Simulation summary

compound; space group; functional; average Bader charge of Li [e]; average Bader charge of Pm [e]; average Bader charge of Er [e]; average Bader charge of Se [e]
Li2PmErSe4; P2/m; DFT-r2SCAN; 0.91; 1.86; 1.90; -1.40